With r²SCAN, we obtain for the silver zinc fluoride Ag7ZnF12 (R-3) a vibrational free energy F_vib at T = 50 K of 32 meV per atom, a vibrational free energy F_vib at T = 100 K of 26 meV per atom, a vibrational free energy F_vib at T = 200 K of 4 meV per atom, a vibrational free energy F_vib at T = 298 K of -28 meV per atom, a vibrational free energy F_vib at T = 600 K of -170 meV per atom and a vibrational free energy F_vib at T = 1000 K of -418 meV per atom.
Calculations on Y2OS2 (P21/c) (at 600 K) with r²SCAN yield a phonon thermal conductivity (κ_ph) of 2.1 W/m-K, a k_L (no isotope scattering) of 2.1 W/m-K, a polycrystalline lattice thermal conductivity (100 nm grain size) of 1.8 W/m-K, a lattice thermal diffusivity (D_lat) of 1.0 mm²/s, a volumetric heat capacity at constant volume of 2.07 MJ/(m³ K) and an anharmonic phonon linewidth as a percentage of phonon frequency (weighted by heat capacity) of 3.2.
Calculations on electron carriers in Zn2TeSe (Cm) with r²SCAN + SOC yield a thermopower at 600 K for a doping level of 1e+18 cm⁻³ of -319 uV/K, a thermopower at 600 K for a doping level of 1e+19 cm⁻³ of -143 uV/K and a thermopower at 600 K for a doping level of 1e+20 cm⁻³ of -55 uV/K.
Calculations on LiNbO3-type MnSnO3 with r²SCAN+U yield a calculated nonpolar reference bandgap of 1.71 eV.
With r²SCAN, we obtain for the calcium magnesium selenide CaMg5Se6 (C2/m) a vibrational free energy F_vib at T = 50 K of 30 meV per atom, a vibrational free energy F_vib at T = 100 K of 26 meV per atom, a vibrational free energy F_vib at T = 200 K of 8 meV per atom, a vibrational free energy F_vib at T = 298 K of -22 meV per atom, a vibrational free energy F_vib at T = 600 K of -157 meV per atom and a vibrational free energy F_vib at T = 1000 K of -394 meV per atom.
With r²SCAN+U, we obtain for Ni3PtO2(BO3)2 (C2/m) (remark: without LO-TO splitting) a highest-frequency Γ mode without LO–TO splitting of 1396 cm⁻¹.
With r²SCAN and r²SCAN+rVV10, we obtain for the silver aluminum selenide AgAl5Se8 (P-42m) a frequency of the highest polar LO mode of 430 cm⁻¹.
With r²SCAN, we obtain for the lead hafnium sulfide PbHfS3 (Pnma) a frequency of the highest polar LO mode of 334 cm⁻¹.